First-principles data

With MACE-MPA-0 (a learned potential that was trained on PBE), at its own relaxed structure and not DFT's, we obtain for cubic Laves phase TaCo₂ a formation energy per atom of -0.22 eV/atom.

Calculations on cubic potassium hexaboride (KB₆) (Pm3̄m, no. 221) with DFT (r2SCAN) yield a volume per atom of 10.7 Å³/atom.